Calculated properties

| Crystal | Symmetry | observed | Theory | Result |
|---|---|---|---|---|
| ordered Na₂InP₀.₅Sb₀.₅ | Amm2, No. 38 | - | DFT (r2SCAN) | mass per unit volume 3.764 g/cc; mean nearest-neighbour (NN) spacing 3.024 angstrom; unit-cell edge length a 5.620 angstrom; lattice constant b 8.986 angstrom; unit cell dimension c 8.288 angstrom; average nearest-neighbor distance at the 4-coordinate In site 2.887 angstrom |
| CuHg₂GaSe₃S | Cm, No. 8 | - | DFT (r2SCAN) | mass per unit volume 6.788 g/cc; mean nearest-neighbour (NN) spacing 2.420 angstrom; unit-cell edge length a 8.110 angstrom; lattice constant b 8.170 angstrom; unit cell dimension c 7.175 angstrom; cell angle beta (conventional cell) 124.2 ° |
| InSeH | P1̄, No. 2 | - | rVV10 | mass per unit volume 4.515 g/cc; mean nearest-neighbour (NN) spacing 2.149 angstrom; unit-cell edge length a 3.939 angstrom; lattice constant b 5.909 angstrom; unit cell dimension c 6.440 angstrom; first-shell ⟨d⟩ at the In site 2.897 angstrom |
| Zr₃Ti₆C₂N | C2/m, No. 12 | - | DFT (r2SCAN) | mass per unit volume 5.297 g/cc; mean nearest-neighbour (NN) spacing 2.140 angstrom; unit-cell edge length a 7.739 angstrom; lattice constant b 8.660 angstrom; unit cell dimension c 5.617 angstrom; cell angle beta (conventional cell) 94.05 ° |
| MgAuCuSn | F4̄3m, No. 216 | - | DFT (r2SCAN) | mass per unit volume 9.435 g/cc; mean nearest-neighbour (NN) spacing 2.847 angstrom; unit-cell edge length a 6.574 angstrom; average nearest-neighbor distance at the 8-coordinate Au site 2.847 angstrom |
| magnesium metaphosphate | P3̄1m, No. 162 | MgP2O6 (amorphous): density = 2.43 g/cm³ (melt-quenched glass) | DFT (r2SCAN) | mass per unit volume 3.906 g/cc; mean nearest-neighbour (NN) spacing 1.742 angstrom; unit-cell edge length a 4.466 angstrom; unit cell dimension c 4.485 angstrom; average nearest-neighbor distance at the 6-coordinate P site 1.697 angstrom |
| KSr₂SbO | P4/mmm, No. 123 | - | DFT (r2SCAN) | mass per unit volume 4.321 g/cc; mean nearest-neighbour (NN) spacing 2.779 angstrom; unit-cell edge length a 5.137 angstrom; unit cell dimension c 5.128 angstrom; average nearest-neighbor distance at the 2-coordinate K site 2.564 angstrom |
| Mg₇S₂Se₃Te₂ | R3m, No. 160 | - | DFT (r2SCAN) | mass per unit volume 3.170 g/cc; mean nearest-neighbour (NN) spacing 2.555 angstrom; unit-cell edge length a 4.244 angstrom; unit cell dimension c 73.16 angstrom; average nearest-neighbor distance at the 4-coordinate Mg site 2.608 angstrom |